Computed values

oP10-chromium tetraboride, dilute calcium atom occupying a chromium lattice site by DFT-r2SCAN (remark: with a chemical potential of -1.36 eV for the replaced atom) => impurity solution energy relative to its pure element 6.95 eV
TiCuGe (space group No. 62), single niobium impurity atom by DFT-r2SCAN (remark: it replaces Ti; with a chemical potential of -1.38 eV for the replaced atom) => impurity solution energy relative to its pure element -0.93 eV
aluminium, single hafnium impurity atom by DFT-r2SCAN (remark: it replaces Al) => impurity solution energy relative to its pure element -0.97 eV, dissolution energy at saturation 0.79 eV, volume change 7.4 Å³ per solute atom, binding energy Eb of the most strongly bound adjacent solute–vacancy pair -0.24 eV
SrNi4Sn2 (space group No. 140), single gold impurity atom by DFT-r2SCAN (remark: it replaces Ni; with a chemical potential of 0.0 eV for the replaced atom) => impurity solution energy relative to its pure element 0.07 eV
ScZrN2 (space group P4/mmm), dilute Ga solute by DFT-r2SCAN (remark: it replaces Sc; with a chemical potential of -3.49 eV for the replaced atom) => impurity solution energy relative to its pure element 1.64 eV
Mn2CoSn (space group Imm2), dilute Nb solute by DFT-r2SCAN (remark: it replaces Co; with a chemical potential of -0.48 eV for the replaced atom) => impurity solution energy relative to its pure element -0.51 eV
AgAu2 (space group No. 71), single aluminum impurity atom by DFT-r2SCAN (remark: it replaces Ag; with a chemical potential of -0.12 eV for the replaced atom) => impurity solution energy relative to its pure element -0.59 eV
β-WB (space group Cmcm), dilute Si solute by DFT-r2SCAN (remark: it replaces B; with a chemical potential of -0.66 eV for the replaced atom) => impurity solution energy relative to its pure element 1.62 eV
Nb3B2 (space group No. 127), single aluminum impurity atom by DFT-r2SCAN (remark: it replaces Nb; with a chemical potential of -0.16 eV for the replaced atom) => impurity solution energy relative to its pure element 0.20 eV
molybdenum, single rhodium impurity atom by DFT-r2SCAN (remark: it replaces Mo) => impurity solution energy relative to its pure element 0.60 eV, dissolution energy at saturation 0.99 eV, volume change -1.7 Å³ per solute atom, binding energy Eb of the most strongly bound adjacent solute–vacancy pair 0.50 eV
ScB12 (space group Fm-3m), dilute Si solute by DFT-r2SCAN (remark: it replaces B; with a chemical potential of -0.02 eV for the replaced atom) => impurity solution energy relative to its pure element 1.41 eV
Mn6Ge2B (space group P-62m), dilute Zr solute by DFT-r2SCAN (remark: it replaces Mn; with a chemical potential of -0.09 eV for the replaced atom) => impurity solution energy relative to its pure element -0.73 eV
DyNi2Ga3 (space group No. 191), single tungsten impurity atom by DFT-r2SCAN (remark: it replaces Ga; with a chemical potential of -0.51 eV for the replaced atom) => impurity solution energy relative to its pure element 1.31 eV
epsilon1-Cu3Ge (space group Pmmn), dilute Ta solute by DFT-r2SCAN (remark: it replaces Cu; with a chemical potential of 0.0 eV for the replaced atom) => impurity solution energy relative to its pure element 0.72 eV
NbRuP (space group No. 62), single silicon impurity atom by DFT-r2SCAN (remark: it replaces P; with a chemical potential of -2.17 eV for the replaced atom) => impurity solution energy relative to its pure element -1.77 eV
stannite-type Cu2HgSnSe4, dilute nitrogen atom occupying a selenium lattice site by DFT-r2SCAN (remark: with a chemical potential of -0.53 eV for the replaced atom) => impurity solution energy relative to its pure element 1.98 eV
SrPtGe (space group No. 198), single gallium impurity atom by DFT-r2SCAN (remark: it replaces Ge; with a chemical potential of -1.19 eV for the replaced atom) => impurity solution energy relative to its pure element -0.95 eV
NiSi2 (space group Fm-3m), dilute Pt solute by DFT-r2SCAN (remark: it replaces Si; with a chemical potential of -0.1 eV for the replaced atom) => impurity solution energy relative to its pure element -1.40 eV
Pt2Te3 (space group R-3m), dilute Cu solute by r²SCAN+rVV10 (remark: it replaces Pt; with a chemical potential of -0.31 eV for the replaced atom) => impurity solution energy relative to its pure element 0.79 eV
LiTbGe (space group No. 189), single gallium impurity atom by DFT-r2SCAN (remark: it replaces Ge; with a chemical potential of -2.46 eV for the replaced atom) => impurity solution energy relative to its pure element -1.38 eV
L10 NiCu, single niobium impurity atom by DFT-r2SCAN (remark: it replaces Cu; with a chemical potential of 0.0 eV for the replaced atom) => impurity solution energy relative to its pure element -1.31 eV
V5Ge3 (space group I4/mcm), dilute As solute by DFT-r2SCAN (remark: it replaces Ge; with a chemical potential of -0.61 eV for the replaced atom) => impurity solution energy relative to its pure element -1.04 eV
Hf5Ge3 (space group No. 193), single antimony impurity atom by DFT-r2SCAN (remark: it replaces Ge; with a chemical potential of -1.13 eV for the replaced atom) => impurity solution energy relative to its pure element -0.40 eV
Sc5Si3 (space group No. 193), single copper impurity atom by DFT-r2SCAN (remark: it replaces Si; with a chemical potential of -2.16 eV for the replaced atom) => impurity solution energy relative to its pure element -0.11 eV